{"compound": "hydroxylated (-111) surface of monoclinic ZrO2, with 4.5 bridging OH groups per nm²", "system": "reaction [C4H9O]* + Ru(tmm)(CO)3 → [C4H9O]Ru(tmm)(CO)2* + CO (Ru(tmm)(CO)3 = tricarbonyl(trimethylenemethane)ruthenium) at a full inhibitor layer of butanal (bound by butanal + H* → C4H9O*; 3.0 per nm²), less one molecule per cell,, cell footprint 1.33 nm², gas pressure set to 10 Pa", "method": "transition-state theory on ωB97M-V//r2SCAN+rVV10", "remark": "not checked against measurements; an unconfirmed saddle; with estimated vibrations", "log10 of the rate constant of the reaction from the adsorbed state in s⁻¹ (250 °C)": -5.6}
{"compound": "gaseous TaCl4(OtBu)⁺", "system": "doublet, cation of: (tert-butoxo)tetrachlorotantalum", "method": "ωB97X-D3(BJ)", "largest Cl-Ta-O angle [degrees]": 106}
{"compound": "a free-standing (001) film of 6 cation layers cut from polar orthorhombic (Pca21) HfO2", "system": "polar axis c, 1×2 cell, with 1 × (F⁻ added on the positive face and O replaced by F on the negative face) per 52 Å² cell", "method": "PBEsol on r2SCAN+rVV10 geometries", "remark": "not checked against measurements; includes the effect of the field from its faces' net charge; rough, as the bare film leaves this phase", "energy change from the bare film (per pair of charges put on the faces, taking up HF and giving off H2O, negative if favorable) [eV]": -0.005}
{"compound": "lutetium-doped wurtzite Al0.83Sc0.17N (4.17% of cation sites)", "system": "zero pressure, one Al38Sc8Lu2N48 SQS, single-domain state", "method": "r2SCAN+rVV10", "remark": "not checked against measurements", "piezoelectric constant e33 [C/m²]": 1.98, "piezoelectric constant e31 [C/m²]": -0.69, "piezoelectric constant e15 [C/m²]": -0.30, "piezoelectric constant e31,f of a clamped film [C/m²]": -1.60}
{"compound": "Cl on O's site in amorphous In-Ga-Zn oxide (In:Ga:Zn = 5:1:3)", "system": "mean over sites", "method": "HISS", "remark": "a learned potential made the glass; not checked against measurements; the sites that gave a value needn't be typical", "reaction energy of filling the O vacancy (negative if favourable) (from ½Cl2, charge 0 when empty and +1 when filled, Fermi level at the conduction band minimum) [eV]": -1.36, "reaction energy of filling the O vacancy (negative if favourable) (from ½Cl2, charge +2 when empty and +1 when filled, Fermi level at the conduction band minimum) [eV]": -1.62}
{"compound": "the gas-phase reaction TiH(NEtMe)3 → Ti(NEtMe)2 + HNEtMe", "method": "ωB97M(2)//PBE0-D3(BJ)", "remark": "not checked against measurements; the saddle lies below the separated products; the program warned about an electronic state; the products need a change of spin", "activation enthalpy at 298 K (one step) [kJ/mol]": 205.9}
{"compound": "gas-phase DEA reaction TaCl3I + e⁻ → TaCl3 + I⁻", "method": "PBE0-D3(BJ)//ωB97X-D3(BJ)", "remark": "not checked against measurements; a ground state's spin is unsure", "thermochemical threshold energy at 0 K [eV]": 0.06}
{"compound": "Nb substituting for W in free-standing monolayer 2H-WS2", "method": "HSE06", "remark": "such values missed their lab check", "transition level above valence band (0/-1) [eV]": 0.61, "transition level below conduction band (0/-1) [eV]": 1.75, "transition level relative to the vacuum level (0/-1) [eV]": -5.50}